Calculated properties

SrCuMnSe3 (space group Cmcm), (110) surface, 11.2 Å film / DFT (r2SCAN) / density of states within about 0.2 eV of the Fermi level: 0.360 states/eV per atom / spin polarisation near the Fermi level: 94.67 % / largest spin moment on one atom: 4.320 μB
intermetallic MgLaSc2Pd4 (space group R-3m) / DFT (PBEsol) / formation energy: -0.76 eV/atom
OsSbTe (space group P21/c), (010) surface, 9.8 Å film / HSE03 / work function: 4.59 eV
cerium copper silicide (CeCu2Si2) (space group I4/mmm), (100) slab, film thickness 6.0 Å / hybrid DFT (HSE06) (remark: doubtful: it includes the strain energy of another functional's geometry) / surface energy: 1.78 J/m2
hcp nickel, Al_Ni, on 1 of 36 sublattice sites / r2SCAN+rVV10 / density of states within about 0.4 eV of the Fermi level: 1.368 states/eV per atom / spin polarisation near the Fermi level: -75.56 % / largest spin moment on one atom: 0.737 μB
intermetallic HfAuCuIn, (110) film, with a thickness of about 9 Å / DFT (PBEsol) / density of states within about 0.2 eV of the Fermi level: 0.472 states/eV per atom
yttrium aluminum carbide (Y6Al2C), (111) film, around 11 Å in thickness, indices relative to the ordered structure's axes, outermost Al exchanged for Ga / DFT (PBEsol) / mean distance to the nearest neighbour: 2.566 Å / height between the outermost atoms: 8.391 Å / distance from a replaced site to the nearest atom of the rest of the film: 3.121 Å
nickel gold antimonide (Ni3AuSb8) (space group R-3), (0001) slab, film thickness 7.3 Å / DFT (r2SCAN) / mean distance to the nearest neighbour: 2.543 Å / distance between the film's outermost nuclei: 6.372 Å / shortest distance between two atoms: 2.491 Å
manganese nitride (Mn3N) (space group P-6m2) / DFT (PBEsol) / density of states within about 0.2 eV of the Fermi level: 0.666 states/eV per atom / mean Fermi velocity: 3.415 10⁵ m/s
platinum telluride (PtTe) (space group P4_2/mmc), (101) slab, film thickness 6.8 Å / DFT (PBEsol) / density of states within about 0.2 eV of the Fermi level: 0.596 states/eV per atom
MgY2HfO6 (space group P21/c), neutral O vacancy (site 3 of 3), 40-atom cell / hybrid DFT (HSE06) / computed widest gap near the Fermi level: 3.655 eV / computed gap between filled and empty levels: 2.548 eV
intermetallic Ti6TaCo5 (space group Immm), neutral V_Ti (next to 7 Co, 1 Ta and 6 Ti), 24-site supercell / DFT (PBEsol) / mean outward shift of the defect site's first shell of neighbours: -0.008 Å / largest shift of a host atom: 0.355 Å
Ge7Si5C2 (space group R3m), Ga_Ge (site 7 of 7), on 1 of 21 sublattice sites / SevenNet-l3i5 (machine-learned potential) / substitution energy: -0.09 eV
lithium calcium gallium fluoride (LiCaGaF6) (space group P312), (11-20) slab, film thickness 7.6 Å / r2SCAN-L / computed band gap: 5.60 eV
HfZrMoRh (space group P4mm) / DFT (r2SCAN) / density of states within about 0.4 eV of the Fermi level: 0.753 states/eV per atom
Mg4Cd4S4TeSe3 (space group I4/mmm) / r2SCAN+D3(BJ) / computed band gap: 0.00 eV